Simulation summary

K3YOs2O9 (P-3m1) / HSE / calculated energy gap 0.00 eV
Cu2Cr3TaS8 (Pm) / HSE / calculated energy gap 0.00 eV